First-principles data

formula; case; theory; remark; result
thermal ALD of Ru on Ru(0001) from Ru(chd)(CO)3, then O2, then NH3; doses: 10 Pa for 2 s then 100 Pa for 10 s then 100 Pa for 10 s, with 5 s purges, chd: 1,3-cyclohexadiene; a mean-field microkinetic model on r2SCAN+rVV10//rev-vdW-DF2 (worse than guessing on published processes); "this model missed its lab check; the model has no sink for the precursor's carbon, so any that stays limits growth"; lowest temperature of the ALD window (scanned from 50 to 400 °C) 125 °C
Ge–Ge bond oxidation in GeH2(OH)-GeH3 (a germanium cluster model) by H2O2 in aqueous solution; 3 further explicit waters, etchant at 1 mol/L, multistep oxidation; LC-ωPBE-D3(BJ)/SMD//B3LYP-D4; "this method missed its lab check; in ωB97M-V/SMD it lies below a neighboring minimum, so is no barrier from that side"; Gibbs energy of the first transition state relative to the separated reactants (Ge-O forms and 2 H transfers, 25 °C) 93.7 kJ/mol